According to LDA, a 2D form of tungsten disulfide (#194) (1 ML) has a calculated Eg^dir of 1.993 eV. In experiments on bulk WS2 (P63/mmc), the smallest direct gap is 2.0 eV (300 K, A exciton transition energy, exciton binding not added). At the PBE level, Ag3In (100) (#12) (15.1 Å thick layer) shows a mean distance to the closest neighbouring atom of 2.922 Å, a vertical distance between the film's topmost and bottommost nuclei of 13.09 Å and a shortest nearest-neighbor distance of 2.870 Å. At the PBE+D3 level, a neutral Zn vacancy (site 2 of 6) in Zn3S2Se (P3m1) (36-atom cell, from the pure elements) (remark: doubtful: it includes the strain energy of another functional's geometry) shows a formation enthalpy of 3.55 eV. At the HSE06@PBE level, a 2D form of indium monoselenide (#160) (2-layer stack) shows an E_vac − E_VBM of 6.00 eV. At the PBEsol level, neutral B at an interstitial site (B(i)) in La4Sb3 (#220) (28 atoms/cell) shows a DOS within ~0.4 eV of EF of 0.804 states/eV per atom. According to r²SCAN, a neutral Li vacancy in LiGaSiO4 (C2/m) (28-atom cell) has a M_tot per cell of 0.999 Bohr magnetons and a largest local magnetic moment (spin contribution) of 0.163 Bohr magnetons. According to PBE+D3(BJ), a 2D form of tantalum nickel selenide (#63) (1 ML) has a DOS within ~0.2 eV of EF of 0.213 states/eV per atom. According to LDA, ordered W0.75Mo0.25 (010) (#65) (4.4 Å thick layer) has a mean distance to the closest neighbouring atom of 2.574 Å, a vertical distance between the film's topmost and bottommost nuclei of 2.077 Å and a shortest nearest-neighbor distance of 2.543 Å.